Crystal & Symmetry & Case & Method & Remark & Result & measured \\
\hline
polar orthorhombic zirconia & - & (100) facet, 13.1 Å film & r²SCAN0 & - & theoretical band gap 6.19 eV & bulk ZrO2 (phase not stated): band gap = 5.83 eV \\
Cu-Ir compound CuIr$_{3}$ & Pm$\bar{3}$m & - & PBEsol & - & E$_{f}$ 0.23 eV atom⁻¹ & - \\
TiMoN (titanium molybdenum nitride) & P3m1 & (11$\bar{2}$0) facet, 4.5 Å film & r²SCAN & - & E$_{vac}$ − E$_{F}$ 3.27 eV & - \\
ordered Mg$_{0.5}$Zn$_{0.5}$Se & P3m1 & (11$\bar{2}$0) facet, 6.2 Å film & r²SCAN+D4 & - & valence band maximum below the vacuum level 6.21 eV & - \\
Zr$_{3}$Si$_{3}$N$_{8}$ & R3 & Ge at the N position (GeN) (next to 3 Zr), 1 in 16 & r²SCAN & - & lattice parameter a 9.465 Å; c-axis lattice parameter 6.711 Å; average bond length at the dopant site (3 nearest neighbors) 2.379 Å; relative change in mean atomic volume 4.772 % & - \\
Cs$_{2}$MnHF$_{5}$ & I4mm & - & PBE & doubtful & harmonic mean of the directional hole effective masses 9.068 mₑ & - \\
HfSiC2 & P3m1 & - & HSE03 & - & theoretical width of the largest electronic gap close to E$_{F}$ 1.328 eV; theoretical energy gap between occupied and unoccupied states 1.328 eV & - \\
Ga$_{3}$As$_{2}$P & I$\bar{4}$m2 & (100) facet, 8.0 Å film & r²SCAN & - & mean nearest-neighbour distance 2.385 Å; distance between the top and bottom atomic planes of the slab 6.484 Å; minimum interatomic distance 2.326 Å & - \\